First-principles data

Task: estimate the HSE06 (relaxed in HSE06) result for oxygen vacancy (V_O) in amorphous InGaZnO4 quenched at 3 K/ps (168-atom sample no. 1, Fermi level at the conduction band minimum, against ½O2) (remark: a learned potential made the glass; not checked against measurements; corrected for the glass's own relaxation).
Answer: formation energy at the most stable site in charge state +2 2.25 eV

Task: estimate the HSE06 (relaxed in HSE06) result for interstitial hydrogen in amorphous indium gallium zinc oxide (In:Ga:Zn = 1:2:1) (171-atom sample no. 1, Fermi level at the conduction band minimum, against ½H2) (remark: a learned potential made the glass; not checked against measurements; includes a lasting rearrangement of the glass).
Answer: lowest formation energy over all sites for a hydroxyl next to two trapped electrons at charge -1 0.22 eV

Q: What does HISS give for hydrogen interstitial (H_i) in amorphous Ga-Zn oxide with Ga:Zn = 5:1 (mean over samples, Fermi level at the conduction band minimum, against ½H2) (remark: a learned potential made the glass; not checked against measurements)?
A: The formation energy at the most stable site in charge state +1 is -0.05 eV and the ΔE_f(q = -1) at the lowest-energy site, with q = -1 limited to the hydride is -0.16 eV.

Q: What does HSE06 (relaxed in HSE06) give for an O vacancy in amorphous In-Ga oxide (In:Ga = 1:1) (180-atom sample no. 7, Fermi level at the conduction band minimum, against ½O2) (remark: a learned potential made the glass; not checked against measurements; corrected for the glass's own relaxation)?
A: The formation energy at the most stable site in charge state +2 is 2.03 eV.

Q: What does HSE06 hybrid DFT give for interstitial hydrogen in amorphous indium gallium zinc oxide (In:Ga:Zn = 4:1:1) (174-atom sample no. 4, Fermi level at the conduction band minimum, against ½H2) (remark: a learned potential made the glass; not checked against measurements; the trap may ionise in a larger cell; includes a lasting rearrangement of the glass)?
A: The lowest formation energy over all sites for a hydroxyl next to two trapped electrons at charge -1 is 0.22 eV.

Task: estimate the HISS result for oxygen vacancy in amorphous In–Ga–Zn–O (In:Ga:Zn = 2:1:3) (162-atom sample no. 4, Fermi level at the conduction band minimum, against ½O2) (remark: a learned potential made the glass; not checked against measurements).
Answer: formation energy at the most stable site in charge state 0 2.81 eV

Task: estimate the DD-PBE0 result for interstitial hydrogen in amorphous In2O3 (180-atom sample no. 2, Fermi level at the conduction band minimum, against ½H2) (remark: a learned potential made the glass; not checked against measurements).
Answer: formation energy at the most stable site in charge state +1 -1.55 eV and ΔE_f(q = -1) at the lowest-energy site, with q = -1 limited to the hydride 0.83 eV

Q: What does HISS give for an O vacancy in amorphous In-Zn oxide (In:Zn = 1:1) (162-atom sample no. 3, Fermi level at the conduction band minimum, against ½O2) (remark: a learned potential made the glass; not checked against measurements)?
A: The formation energy at the most stable site in charge state +2 is 2.08 eV and the formation energy at the most stable site in charge state 0 is 3.09 eV.

Task: estimate the DD-PBE0 result for oxygen vacancy in amorphous In–Ga–Zn–O (In:Ga:Zn = 5:1:6) (162-atom sample no. 7, Fermi level at the conduction band minimum, against ½O2) (remark: a learned potential made the glass; not checked against measurements).
Answer: formation energy at the most stable site in charge state 0 2.35 eV

Task: estimate the DD-PBE0 result for hydrogen interstitial (H_i) in amorphous In-Zn oxide with In:Zn = 2:1 (168-atom sample no. 8, Fermi level at the conduction band minimum, against ½H2) (remark: a learned potential made the glass; not checked against measurements; corrected for the glass's own relaxation).
Answer: formation energy at the most stable site in charge state +1 -1.29 eV

Q: What does HSE06 hybrid DFT give for interstitial H in amorphous Ga-Zn oxide (Ga:Zn = 1:2) (156-atom sample no. 4, Fermi level at the conduction band minimum, against ½H2) (remark: a learned potential made the glass; not checked against measurements)?
A: The formation energy at the most stable site in charge state +1 is -0.74 eV, the ΔE_f(q = -1) at the lowest-energy site, with q = -1 limited to the hydride is 0.24 eV and the lowest formation energy over all sites for a hydroxyl next to two trapped electrons at charge -1 is 0.30 eV.

Q: What does HISS give for interstitial hydrogen in amorphous indium gallium zinc oxide (In:Ga:Zn = 2:1:2) (161-atom sample no. 5, Fermi level at the conduction band minimum, against ½H2) (remark: a learned potential made the glass; not checked against measurements)?
A: The formation energy at the most stable site in charge state +1 is -0.97 eV and the ΔE_f(q = -1) at the lowest-energy site, with q = -1 limited to the hydride is 0.13 eV.

Task: estimate the r2SCAN meta-GGA result for interstitial H in amorphous In-Ga-Zn oxide (In:Ga:Zn = 2:2:1) (168-atom sample no. 8, Fermi level at the conduction band minimum, against ½H2) (remark: a learned potential made the glass; not checked against measurements).
Answer: formation energy at the most stable site in charge state +1 -1.10 eV, ΔE_f(q = -1) at the lowest-energy site, with q = -1 limited to the hydride 0.81 eV and lowest formation energy over all sites for a hydroxyl next to two trapped electrons at charge -1 0.47 eV

Q: What does DD-PBE0 give for hydrogen interstitial (H_i) in amorphous Ga-Zn oxide with Ga:Zn = 1:5 (150-atom sample no. 4, Fermi level at the conduction band minimum, against ½H2) (remark: a learned potential made the glass; not checked against measurements)?
A: The formation energy at the most stable site in charge state +1 is -0.28 eV and the ΔE_f(q = -1) at the lowest-energy site, with q = -1 limited to the hydride is -0.34 eV.

Task: estimate the HSE06 hybrid DFT result for hydrogen interstitial (H_i) in amorphous In-Ga oxide with In:Ga = 1:5 (180-atom sample no. 6, Fermi level at the conduction band minimum, against ½H2) (remark: a learned potential made the glass; not checked against measurements; includes a lasting rearrangement of the glass).
Answer: lowest formation energy over all sites for a hydroxyl next to two trapped electrons at charge -1 0.06 eV

Task: estimate the r2SCAN meta-GGA result for an O vacancy in amorphous In-Ga-Zn oxide (In:Ga:Zn = 1:1:2) (162-atom sample no. 4, Fermi level at the conduction band minimum, against ½O2) (remark: a learned potential made the glass; not checked against measurements).
Answer: formation energy at the most stable site in charge state +2 2.31 eV and formation energy at the most stable site in charge state 0 2.50 eV

Task: estimate the r2SCAN meta-GGA result for oxygen vacancy in amorphous In–Ga–Zn–O (In:Ga:Zn = 3:1:2) (168-atom sample no. 1, Fermi level at the conduction band minimum, against ½O2) (remark: a learned potential made the glass; not checked against measurements; the neutral vacancy may ionise in a larger cell).
Answer: formation energy at the most stable site in charge state 0 2.69 eV

Task: estimate the r2SCAN meta-GGA result for V_O defect in amorphous In-Zn oxide, In/Zn = 1/2 (156-atom sample no. 7, Fermi level at the conduction band minimum, against ½O2) (remark: a learned potential made the glass; not checked against measurements; corrected for the glass's own relaxation).
Answer: formation energy at the most stable site in charge state +2 1.29 eV and formation energy at the most stable site in charge state 0 3.04 eV

Q: What does r2SCAN meta-GGA give for hydrogen interstitial (H_i) in amorphous In-Ga oxide with In:Ga = 2:1 (180-atom sample no. 8, Fermi level at the conduction band minimum, against ½H2) (remark: a learned potential made the glass; not checked against measurements; the trap may ionise in a larger cell; includes a lasting rearrangement of the glass)?
A: The lowest formation energy over all sites for a hydroxyl next to two trapped electrons at charge -1 is 0.61 eV.

Q: What does HSE06 (relaxed in HSE06) give for hydrogen interstitial (H_i) in amorphous In-Ga oxide with In:Ga = 1:2 (180-atom sample no. 1, Fermi level at the conduction band minimum, against ½H2) (remark: a learned potential made the glass; not checked against measurements; includes a lasting rearrangement of the glass)?
A: The lowest formation energy over all sites for a hydroxyl next to two trapped electrons at charge -1 is -0.26 eV.

Q: What does DD-PBE0 give for an O vacancy in amorphous In-Ga-Zn oxide (In:Ga:Zn = 2:3:1) (mean over samples, Fermi level at the conduction band minimum, against ½O2) (remark: a learned potential made the glass; not checked against measurements)?
A: The formation energy at the most stable site in charge state +2 is 2.98 eV and the formation energy at the most stable site in charge state 0 is 2.51 eV.

Task: estimate the HSE06 (relaxed in HSE06) result for interstitial hydrogen in amorphous Ga2O3 (180-atom sample no. 1, Fermi level at the conduction band minimum, against ½H2) (remark: a learned potential made the glass; not checked against measurements).
Answer: formation energy at the most stable site in charge state +1 -0.19 eV, ΔE_f(q = -1) at the lowest-energy site, with q = -1 limited to the hydride 0.27 eV and lowest formation energy over all sites for a hydroxyl next to two trapped electrons at charge -1 0.00 eV

Q: What does HSE06 (relaxed in HSE06) give for interstitial hydrogen in amorphous indium gallium zinc oxide (In:Ga:Zn = 1:4:1) (174-atom sample no. 1, Fermi level at the conduction band minimum, against ½H2) (remark: a learned potential made the glass; not checked against measurements)?
A: The formation energy at the most stable site in charge state +1 is -0.60 eV and the ΔE_f(q = -1) at the lowest-energy site, with q = -1 limited to the hydride is -0.08 eV.

Task: estimate the r2SCAN meta-GGA result for V_O defect in amorphous In-Zn oxide, In/Zn = 1/5 (150-atom sample no. 6, Fermi level at the conduction band minimum, against ½O2) (remark: a learned potential made the glass; not checked against measurements; corrected for the glass's own relaxation).
Answer: formation energy at the most stable site in charge state +2 1.73 eV and formation energy at the most stable site in charge state 0 2.71 eV